Calculated properties

We ran PBEsol on PtPdAu<sub>2</sub> in No. 10 (remark: doubtful) and found that its density of states within about 0.4 eV of the Fermi level is 0.646 states/eV per atom. We ran revTPSS on MgCd<sub>3</sub>Cu<sub>2</sub>O<sub>6</sub> in No. 156 and found that its density of states within about 0.4 eV of the Fermi level is 0.295 states/eV per atom. When Mo<sub>7</sub>CrN<sub>8</sub> in No. 25 (+1.2% biaxial strain in the (001) plane) is calculated with LDA, the density of states within about 0.4 eV of the Fermi level is 0.481 states/eV per atom. When Mo<sub>3</sub>VS<sub>7</sub>Se in No. 8 is calculated with PBE+D3(BJ) (remark: doubtful), the density of states within about 0.4 eV of the Fermi level is 0.256 states/eV per atom. When TaWMo<sub>2</sub>As<sub>4</sub> in No. 25 (on the lattice of TaWMo2P4) is calculated with PBEsol, the density of states within about 0.4 eV of the Fermi level is 0.444 states/eV per atom. We ran PBEsol on Ru<sub>2</sub>IrAg in No. 25 (-1% biaxial strain in the (001) plane) and found that its density of states within about 0.4 eV of the Fermi level is 1.121 states/eV per atom, its energy relative to the unstrained cell is 4.076 meV/atom and its mean in-plane stress, positive in tension is -4.670 GPa. When HfCrSb<sub>2</sub> in No. 164 is calculated with WC, the density of states within about 0.4 eV of the Fermi level is 0.563 states/eV per atom and the largest spin moment on one atom is 2.723 μB. We ran PBE+D3(BJ) on WMo<sub>2</sub>VS<sub>8</sub> in No. 187 and found that its density of states within about 0.4 eV of the Fermi level is 0.158 states/eV per atom, its spin polarisation near the Fermi level is -22.44 % and its largest spin moment on one atom is 0.727 μB. We ran r2SCAN on Ru2CoPtSi8 in R3m and found that its density of states within about 0.4 eV of the Fermi level is 0.339 states/eV per atom. We ran MS2 on V2AlO4 in Fd-3m and found that its density of states within about 0.4 eV of the Fermi level is 0.592 states/eV per atom. When Ti3Mo5CN7 in Cm (+2.4% biaxial strain in the (010) plane) is calculated with PBE, the density of states within about 0.4 eV of the Fermi level is 0.396 states/eV per atom, the energy relative to the unstrained cell is 22.91 meV/atom and the mean in-plane stress, positive in tension is 15.16 GPa. We ran PBE on WTiC in Pna21 (+0.75% biaxial strain in the (001) plane) and found that its density of states within about 0.4 eV of the Fermi level is 0.452 states/eV per atom, its energy relative to the unstrained cell is 2.061 meV/atom and its mean in-plane stress, positive in tension is 3.512 GPa. We ran r2SCAN on Hf2TaNbC4 in C2/m (+3.38% shear strain between [010] and [100]) and found that its density of states within about 0.4 eV of the Fermi level is 0.277 states/eV per atom, its energy relative to the unstrained cell is 9.322 meV/atom and its shear stress is 7.542 GPa. When Ti<sub>7</sub>NiSi<sub>8</sub> in No. 6 is calculated with LDA, the density of states within about 0.4 eV of the Fermi level is 0.594 states/eV per atom. When NbMo3Se8 in Pmm2 (-0.75% biaxial strain in the (001) plane) is calculated with vdW-DF2 (remark: doubtful), the density of states within about 0.4 eV of the Fermi level is 0.276 states/eV per atom. We ran PBE on TaMo<sub>2</sub>N<sub>3</sub> in No. 164 (+1.5% biaxial strain in the (10-10) plane, other dimensions held) and found that its density of states within about 0.4 eV of the Fermi level is 0.431 states/eV per atom.